DFT results

## hexagonal Be1 N2 Ta1(10-11) surface (P6<sub>3</sub>mc, no. 186)
r2SCAN results
surface energy: 1.64 J/m2

## orthorhombic Bi3 O11 Rh3(001) surface (Pmn2<sub>1</sub>, no. 31)
r2SCAN results
surface energy: 0.70 J/m2

## monoclinic Cd2 S1 Se3(100) surface (P2<sub>1</sub>, no. 4)
r2SCAN results
surface energy: 0.31 J/m2

## triclinic Al3 La3 Li1 Se14 Y3(01-1) surface (P1, no. 1)
r²SCAN+rVV10 results
surface energy: 0.77 J/m2

## Mg2ScAsSe2 (P3m1), (11-20) surface
r²SCAN+rVV10 results
surface energy: 1.09 J/m2

## triclinic Be5 F12 Li1 N1 O1(01-1) surface (P1, no. 1)
r²SCAN+rVV10 results
remark: perhaps lowered by a distortion
surface energy: 0.55 J/m2

## hexagonal Ba1 Hg5(10-10) surface (P6/mmm, no. 191)
r2SCAN results
surface energy: 0.40 J/m2

## monoclinic Au2 Cu1 Nb1 Se3 Te1(110) surface (Cm, no. 8)
r2SCAN results
remark: may be polar
surface energy: 0.44 J/m2

## NaGeNbO5 (Cc), (010) surface
r²SCAN+rVV10 results
remark: perhaps lowered by a distortion
surface energy: 1.43 J/m2

## orthorhombic Cl2 F2 Rb2 Sn1(101) surface (Pnma, no. 62)
r²SCAN+rVV10 results
surface energy: 0.25 J/m2

## orthorhombic divanadium carbide (V<sub>2</sub>C) (Pnma, no. 62), (001) facet
r2SCAN results
surface energy: 3.53 J/m2

## orthorhombic Br1 F1 Sn1(010) surface (P2<sub>1</sub>2<sub>1</sub>2<sub>1</sub>, no. 19)
r2SCAN results
surface energy: 0.14 J/m2

## CuIn3Se5 (P1), (101) surface
r²SCAN+rVV10 results
surface energy: 0.51 J/m2

## orthorhombic Cd1 Sb2(110) surface (Pna2<sub>1</sub>, no. 33)
r2SCAN results
surface energy: 0.33 J/m2

## orthorhombic As2 Ba2 Zn1(110) surface (Ibam, no. 72)
r2SCAN results
surface energy: 0.50 J/m2

## rhombohedral Al1 B2 Co1 O6(01-18) surface (R32, no. 155), no spin
r2SCAN results
surface energy: 1.18 J/m2